Computed values

| compound | space group | case | theory | remark | result | experimental value |
|---|---|---|---|---|---|---|
| tetragonal Mg$_{5}$Ni | P4/mmm, tetragonal | - | r2SCAN+rVV10 | - | average volume per atom 19.3 A^3/atom | - |
| Sr3CaHf4O12 | Pm | Zr substituting for Hf (site 1 of 2), 1 in 8 | r²SCAN | - | computed largest energy gap near the Fermi level 4.741 eV; computed energy gap between occupied and unoccupied states 4.741 eV | - |
| tetragonal SrMg$_{2}$SnSi | I4mm, tetragonal | germanium substituting for tin (Ge$_\text{Sn}$), 1 in 5 | AM05 | - | average DOS within approximately ±0.4 eV of the Fermi level 0.362 states/eV per atom | - |
| cubic Mg$_{6}$GeO$_{8}$ | Fm-3m, cubic | - | MACE-MPA-0 (machine-learned potential) | - | E$_{form}$ -2.65 eV per atom | - |
| CoC$_{4}$N$_{2}$H$_{4}$Cl$_{2}$ | - | neutral carbon-site vacancy (V$_\text{C}$) in a sheet, 26-atom cell | HSE06 | doubtful | CBM depth below vacuum 4.12 eV | - |
| monoclinic Ta$_{4}$W$_{3}$Mo$_{4}$ | C2/m, monoclinic | neutral tungsten-site vacancy (V$_\text{W}$) (next to 3 Mo, 3 Ta and 2 W), 44-atom cell | rev-vdW-DF2 | - | average DOS within approximately ±0.4 eV of the Fermi level 0.636 states/eV per atom | - |
| trigonal Sn$_{3}$Si$_{5}$ | P3m1, trigonal | aluminum substituting for tin (Al$_\text{Sn}$) (next to 3 Si and 1 Sn), 8.33% Al | r²SCAN | - | average DOS within approximately ±0.4 eV of the Fermi level 0.133 states/eV per atom | - |
| PtNi2Sn4 | R-3m | (10-11) surface, 10.7 Å film | r²SCAN | - | average nearest-neighbor distance 2.609 Å; slab thickness d between the centres of the outermost atoms 9.295 Å; smallest interatomic separation 2.550 Å | - |
| monoclinic ZrSn$_{2}$TiTe$_{8}$ | C2/m, monoclinic | - | HSE06+D3(BJ) | doubtful: it includes the strain energy of another functional's geometry | E$_{form}$ -0.46 eV per atom | - |
| CuBiSeTe | - | neutral Se-on-Te antisite in a sheet, 32-atom cell | r²SCAN | - | thickness d from the bottommost to the topmost atom 10.86 Å; mean outward relaxation of the nearest neighbours around the defect -0.175 Å; maximum change in position of a host atom 0.183 Å | - |
| tetragonal SrCa$_{2}$Cu$_{2}$ | P4/mbm, tetragonal | - | rev-vdW-DF2 | - | average DOS within approximately ±0.4 eV of the Fermi level 0.698 states/eV per atom | - |
| rhombohedral YInS$_{2}$ | R3m, rhombohedral | - | r²SCAN | - | average volume per atom 26.0 A^3/atom | - |
| (11-20)-oriented rhombohedral InAl$_{2}$B$_{2}$As$_{5}$ surface | R3m, rhombohedral | 3.8 Å film | BEEF-vdW | - | computed bandgap energy 1.52 eV | - |
| MgHfSb | P4/nmm | (001) surface, 14.7 Å film | HSE06 | - | average DOS within approximately ±0.2 eV of the Fermi level 0.237 states/eV per atom | - |
| InGaAl5P7 | #160 | neutral aluminum vacancy (site 2 of 5), 42 atoms/cell | EV93 | doubtful | M$_{tot}$ per cell 1.002 μ_B; largest on-site spin moment 0.086 μ_B | - |
| monoclinic ZnAl$_{3}$ | C2/m, monoclinic | - | PBEsol | - | average DOS within approximately ±0.2 eV of the Fermi level 0.366 states/eV per atom; ⟨v$_{F}$⟩ 11.04 10⁵ m/s; VRH shear modulus G 31.38 GPa; VRH Young's modulus 83.68 GPa; Poisson's ratio ν$_{H}$ in the Hill approximation 0.333; isotropic aggregate V$_{P}$ 5.701 km s⁻¹ | - |
| Ga8Te3Se5 | Pm | neutral Cu interstitial, 32-atom cell | r2SCAN+D3(BJ) | - | computed largest energy gap near the Fermi level 0.806 eV; computed energy gap between occupied and unoccupied states 0.000 eV | - |
| monoclinic MgZnGa$_{4}$O$_{8}$ | C2/m, monoclinic | silicon substituting for gallium (Si$_\text{Ga}$) (4-fold site), 1 in 8 | BLYP+D3(BJ) | doubtful: it includes the strain energy of another functional's geometry | ΔE$_{sub}$ -0.64 eV | - |
| (10-10)-oriented trigonal Zr$_{2}$CuZn$_{6}$ surface | P-3m1, trigonal | 9.3 Å film | BEEF-vdW | - | workfunction 3.98 eV | - |
| monoclinic MnCoNi$_{6}$ | C2/m, monoclinic | neutral interstitial hydrogen atom (H$_\text{i}$), 32-atom cell | HSE06 | - | average DOS within approximately ±0.4 eV of the Fermi level 0.258 states/eV per atom; spin polarization near the Fermi level -20.01 %; largest on-site spin moment 3.902 μ_B | - |
| hexagonal Ti$_{4}$SiN$_{3}$ | P6$_{3}$/mmc, hexagonal | - | PBEsol | - | average DOS within approximately ±0.4 eV of the Fermi level 0.462 states/eV per atom | - |
| (100)-oriented tetragonal Zr$_{4}$NiCu surface | I422, tetragonal | 6.5 Å film | HSE06 | - | computed bandgap energy 0.00 eV | - |
| orthorhombic Mg$_{4}$HgSeTe$_{4}$ | Imm2, orthorhombic | - | PBEsol | - | average volume per atom 32.2 A^3/atom | - |
| tetragonal YVO$_{4}$ (yttrium orthovanadate) | I4$_{1}$/amd, tetragonal | - | rev-vdW-DF2 | - | computed largest energy gap near the Fermi level 2.990 eV; computed energy gap between occupied and unoccupied states 2.990 eV | optical gap 4.0 eV (approximate absorption edge) |